low-density amorphous InGaZnO₄ (4.75 g/cm³), In atom (bonded to 5 O and 1 H; to 6 O without the defect; 1.84 Å from the defect) at an O vacancy holding one H (charge -1; as H on metal; the missing O was bonded to 2 In and 1 Zn; nearest metals Zn at 1.8 Å, In at 2.3 Å, In at 2.3 Å, Ga at 3.2 Å and Ga at 3.7 Å) by HSE06 on r2SCAN geometries (remark: such values missed their lab check, which had only other elements; a learned potential made the glass; metals trap two of the electrons, and in HSE06 such forms are almost never as stable as charge +1) → nuclear quadrupole interaction constant C_Q(¹¹⁵In) 337 MHz